DFT results

Task: estimate the r2SCAN+rVV10 result for C9H14F6N3P (P-1).
Answer: hole mass mh at 11 degrees from [10−1] 11 m0

Task: estimate the r²SCAN result for Sr2Ni2Ge (C2/c).
Answer: D(EF) 0.62 per eV per atom

Task: estimate the r2SCAN+U+rVV10 shifted to the HSE06 gap result for Ni2(SeO3)(SeO4) (Cm, No. 8).
Answer: RI at 589 nm (vibration direction 37° from a) 1.73, refractive index (589 nm, 41° from c) 1.80 and index of refraction along b at a wavelength of 589 nm 1.83

Task: estimate the r²SCAN result for ZrRu6Al5 (Immm).
Answer: CIELAB lightness L* 67, a* 2, b* (CIELAB color) -3 and chroma C* 4

Q: What does r²SCAN give for Sr2BiIrO6 (P21/c)?
A: The resistivity–mean free path product along the worst axis is 72.1 ×10⁻¹⁶ Ω m².

Q: What does r²SCAN give for Hf3Pd2Cu2As4 (Pm)?
A: The resistivity–mean free path product along the worst axis is 36.5 ×10⁻¹⁶ Ω m².

Task: estimate the r²SCAN result for V3Mn2Ru (P4/mmm, No. 123).
Answer: volume per atom 13.4 A^3/atom

Q: What does r2SCAN+SOC give for C18H16CdN14O2 (P-1, No. 2)?
A: The magnitude of the valence-band spin splitting is 0.00 meV, the valence-band spin-splitting coefficient α is 0.00 eV Å, the spin-splitting energy ΔE (CB) is 0.00 meV and the linear spin-splitting coefficient of the conduction band is 0.00 eV Å.

Task: estimate the HSE06 result for ZrTeSe (C2/m, No. 12).
Answer: calculated electronic band gap 0.18 eV

Q: What does r2SCAN+U shifted to the HSE06 gap give for ZnMo2O4 (Fd-3m, No. 227)?
A: The refractive index n (λ → ∞) is 2.25, the high-frequency relative permittivity is 5.05, the real part of the complex refractive index at 589 nm is 2.34, the lowest photon energy with direct absorption coefficient α_dir ≥ 1 μm⁻¹ is 3.09 eV, the calculated absorption onset relative to the band gap is 0.65 eV and the lowest photon energy with direct absorption coefficient α_dir ≥ 10 μm⁻¹ is 3.76 eV.

Q: What does r2SCAN+rVV10 give for Cs2AtBr7 (I4/mmm, No. 139)?
A: The nearest-neighbour Br–Br distance is 2.56 Å, the minimum At–Br interatomic distance is 2.75 Å and the minimum Cs–Br interatomic distance is 4.19 Å.

In experiments on TiS (P63/mmc), the density is 4.46 g/cm³.
Task: estimate the r²SCAN result for TiS (I4_1md, No. 109).
Answer: shear modulus G 109 GPa, elastic modulus (E) 264 GPa, Poisson's coefficient ν 0.21, crystallographic density Dx 4.48 g/cc, bulk modulus 150 GPa and elastic anisotropy (universal index) 0.12

Q: What does r²SCAN give for Ca2NiPt4Si3 (P-4m2)?
A: The Ni quadrupolar coupling magnitude is 6.33 MHz and the highest Ni NQR frequency is 3.16 MHz.

Q: What does r²SCAN give for Cr2B (C2/m)?
A: The reflectance dip wavelength is 410 nm and the dip reflectivity R_dip is 56 %.

Q: What does r²SCAN give for CaCu8Sb4 (I4/m, No. 87)?
A: The principal component of the electric field gradient at the calcium site is -1.03 ×10²¹ V/m², the Ca-site field-gradient asymmetry parameter is 0.00, the Ca quadrupolar coupling magnitude is 1.02 MHz, the highest Ca NQR frequency is 0.218 MHz, the principal component of the electric field gradient at the antimony site is -5.67 ×10²¹ V/m² and the Sb-site field-gradient asymmetry parameter is 0.18.

Task: estimate the r2SCAN+rVV10 result for C7H18Br2N4OPdS (P-1).
Answer: minimum Pd–Br interatomic distance 2.51 Å